When 10-micron 2H-C at a doping level of 2e15/cm³ is calculated with PBE electron-phonon scattering with PBE bands corrected to HSE06, in an energy-diffusion equation, the drift velocity of electrons at the breakdown electric field is 1.51 10⁷ cm/s.
We ran PBE phonon scattering with HSE06-matched bands in an energy-diffusion equation on a 0.65-µm-thick Ga4As3P layer doped at 1 × 10¹⁵ cm⁻³ and found that its drift velocity of electrons at the breakdown electric field is 0.559 10⁷ cm/s.
When 1.5 µm of AlSb, doped to 1e15 cm⁻³ is calculated with PBE phonon scattering with HSE06-matched bands in an energy-diffusion equation, the drift velocity of electrons at the breakdown electric field is 0.551 10⁷ cm/s.
When 1.3-µm-thick InP doped at 1.5×10¹⁶ cm⁻³ is calculated with PBE phonon scattering with HSE06-matched bands in an energy-diffusion equation, the drift velocity of electrons at the breakdown electric field is 0.551 10⁷ cm/s.
When a 2H-AlN voltage-blocking layer 5 µm thick with 3e16 cm-3 doping is calculated with PBE electron-phonon scattering with PBE bands corrected to HSE06, in an energy-diffusion equation, the drift velocity of electrons at the breakdown electric field is 0.719 10⁷ cm/s.
When a 9 µm thick 2H-BP layer with a doping concentration of 2 × 10¹⁵ cm⁻³ is calculated with PBE electron-phonon scattering with PBE bands corrected to HSE06, in an energy-diffusion equation, the drift velocity of electrons at the breakdown electric field is 1.05 10⁷ cm/s.
When a 0.7-µm-thick AlAs layer doped at 1 × 10¹⁵ cm⁻³ is calculated with PBE phonon scattering with HSE06-matched bands in an energy-diffusion equation, the drift velocity of electrons at the breakdown electric field is 0.659 10⁷ cm/s.
When 40 µm of 4H-SiC, doped to 2e15 cm⁻³ is calculated with PBE electron-phonon scattering with PBE bands corrected to HSE06, in an energy-diffusion equation, the drift velocity of electrons at the breakdown electric field is 0.899 10⁷ cm/s.
We ran PBE electron-phonon scattering with PBE bands corrected to HSE06, in an energy-diffusion equation on 4H-AlGaN2 (thickness 20 µm, doping 2e15 cm⁻³) and found that its drift velocity of electrons at the breakdown electric field is 0.747 10⁷ cm/s.
We ran PBE electron-phonon scattering with PBE bands corrected to HSE06, in an energy-diffusion equation on 20 µm of 2H-Al3GaN4, doped to 4e15 cm⁻³ and found that its drift velocity of electrons at the breakdown electric field is 0.817 10⁷ cm/s.